DFT results

According to DFT-LDA, NbV$_{5}$CoRh (Pmm2) (remark: doubtful: it includes the strain energy of another functional's geometry) has a mixing enthalpy with respect to Pm$\bar{3}$ Nb$_{6}$CoRh and Pm$\bar{3}$ V$_{6}$CoRh of 34.41 meV atom⁻¹.